First-principles data

the surface reaction Ti(CH₃)Cl₃* + SiI₃* → Ti(CH₃)Cl₂* + SiClI₃* on the mixed Si/Ti-terminated C54-TiSi₂(131) surface (axes a < b < c) was studied in optB88-vdW//rev-vdW-DF2 (remark: the same calculation in rev-vdW-DF2 missed its lab check; the barrier may be far too high, as the top wasn't joined to the reactant; no saddle, as the path falls straight to the products; a reactant or product has no intact minimum), where its peak energy of the proposed reaction pathway with respect to the separately adsorbed reactants equals 1.80 eV.